Simulation summary

DFT (r2SCAN) run on RbCuPdSe5 (space group P2_1/m) finished: total magnetic moment per atom = 0.00 μ_B/atom
DFT (r2SCAN) run on LiBeBO3 (space group P1) finished: ΔHf = -2.64 eV/atom